- α-Al2O3 [R-3c], vacancy–Ga complex (VAl–GaAl), charge -2, spin 1/2, about C1 symmetry, nucleus: Al with 6 O at 1.86 to 1.94 Å, 1.89 Å from the atom with the most spin: r2SCAN on HSE06 geometries (remark: the isotropic part lacks core polarization) ²⁷Al isotropic hyperfine coupling constant -19.0 MHz, ²⁷Al dipolar hyperfine coupling b (A∥ = a_iso + 2b) 0.87 MHz
- 2H-AlN, S–Ge complex (SN–GeAl), charge +1, spin 1/2, about Cs symmetry, nucleus: Al with 4 N at 1.89 to 1.90 Å, 3.33 Å from the atom with the most spin: PBEsol on HSE06 geometries (remark: this charge is never the stable one; the isotropic part lacks core polarization) ²⁷Al isotropic hyperfine coupling constant 38.0 MHz, ²⁷Al dipolar hyperfine coupling b (A∥ = a_iso + 2b) 2.39 MHz
- ZrHfO4 [Pc], W–Al complex (WHf–AlHf), polar orthorhombic phase, Hf and Zr in alternate (001) planes, charge -1, spin 1, about C1 symmetry, nucleus: Al with 6 O at 1.89 to 2.13 Å, part of the defect, 3.72 Å from the atom with the most spin: DFT-HSE06 (remark: the isotropic part lacks core polarization) ²⁷Al isotropic hyperfine coupling constant 4.01 MHz, ²⁷Al dipolar hyperfine coupling b (A∥ = a_iso + 2b) 0.56 MHz